orthorhombic ordered SnS0.5Te0.5 [Pmn2_1, No. 31]
functional: r2SCAN+rVV10
formation energy: -0.39 eV per atom